Simulation summary

With DFT-r2SCAN, we obtain for La3RuAg2 (Immm) an energy width ΔE of the hyperbolic window of 0.00 eV and an absorptive part ε_2 of the interband dielectric function averaged from 800 to 2500 nm of 30.

With DFT-r2SCAN, we obtain for orthorhombic Hf4BN2 (Cmcm, orthorhombic) an energy width ΔE of the hyperbolic window of 0.00 eV and an absorptive part ε_2 of the interband dielectric function averaged from 800 to 2500 nm of 30.

With DFT-r2SCAN, we obtain for orthorhombic Y3Ni4Ga4 (Immm, orthorhombic) an energy width ΔE of the hyperbolic window of 0.00 eV and an absorptive part ε_2 of the interband dielectric function averaged from 800 to 2500 nm of 41.

Calculations on Y6Mg5Au (Cmmm) with DFT-r2SCAN yield an energy width ΔE of the hyperbolic window of 0.00 eV and an absorptive part ε_2 of the interband dielectric function averaged from 800 to 2500 nm of 26.

Calculations on orthorhombic MgPtZn (Cmcm, orthorhombic) with DFT-r2SCAN yield an energy width ΔE of the hyperbolic window of 0.00 eV and an absorptive part ε_2 of the interband dielectric function averaged from 800 to 2500 nm of 23.

With DFT-r2SCAN, we obtain for orthorhombic Ni2SnP (Pnma, orthorhombic) an energy width ΔE of the hyperbolic window of 0.00 eV and an absorptive part ε_2 of the interband dielectric function averaged from 800 to 2500 nm of 35.

With DFT-r2SCAN, we obtain for orthorhombic CaAg3Ga2 (Cmmm, orthorhombic) an energy width ΔE of the hyperbolic window of 0.00 eV and an absorptive part ε_2 of the interband dielectric function averaged from 800 to 2500 nm of 32.

Calculations on orthorhombic Ta11Ru (Immm, orthorhombic) with DFT-r2SCAN yield an energy width ΔE of the hyperbolic window of 0.00 eV and an absorptive part ε_2 of the interband dielectric function averaged from 800 to 2500 nm of 32.